Crystal, Space group, System, Theory, Remark, Result
tetragonal Ru2Al3, "I4/mmm, #139", "+2% uniaxial strain along [100], other dimensions held", PBEsol, -, lowest Γ-point phonon frequency excluding acoustic modes (imaginary reported as negative) 139.0 cm⁻¹
monoclinic CdHgZnTe3, "Cm, #8", -, PBEsol, -, E_form -0.30 eV/atom
cubic RhZnCu4, "F-43m, #216", -, LAK, -, E_form 0.01 eV/atom
rhombohedral NaCa2InCl6, "R3, #146", -, r2SCAN, -, E_form -2.24 eV/atom
Cu3VS3Se, R3m, -, B3LYP, -, computed smallest direct gap 2.579 eV
CaY3Pt4Cd2, C2, -, r2SCAN+SOC, doubtful: it includes the strain energy of another functional's geometry, E_form -1.00 eV/atom
3R-MoS2, R3m, +2% uniaxial strain along [1-100], rVV10, -, lowest Γ-point phonon frequency excluding acoustic modes (imaginary reported as negative) 265.6 cm⁻¹
Ga5P2As2Sb, R3m, -, PET-MAD-S 1.6 (machine-learned potential), without LO-TO splitting, highest phonon wavenumber at q = 0 (without LO–TO splitting) 371 cm⁻¹
SrPtP2, P2/m, -, PBEsol, -, Debye temperature from elastic wave velocities 293.3 K
rhombohedral As2SSe2, "R-3m, #166", -, HSE06+D3(BJ), -, V/N 20.6 Å^3/atom
AgCd2GaTe4, I-42m, +0.5% biaxial strain in the (001) plane, PET-OMAD-S (machine-learned potential), -, lowest Γ-point phonon frequency excluding acoustic modes (imaginary reported as negative) 37.34 cm⁻¹
L10 VPt, -, +3% biaxial strain in the (100) plane, vdW-DF2, -, lowest Γ-point phonon frequency excluding acoustic modes (imaginary reported as negative) 107.6 cm⁻¹
Ga2BP3, P3m1, "+2.4% uniaxial strain along [0001], other dimensions held", B3LYP, -, computed smallest direct gap 2.192 eV
tetragonal Ag2Ni2AsP, "P4mm, #99", -, MS-PBEl, -, computed band-gap energy 0.00 eV
tetragonal MgCdGe2P4, "I-4, #82", -, PET-OMat-S+D3(BJ) (machine-learned potential), -, V/N 22.0 Å^3/atom
hexagonal HfTa2, "P-62m, #189", -, WC, -, density of states N(E) averaged over approximately E_F ± 0.2 eV 1.482 states/eV per atom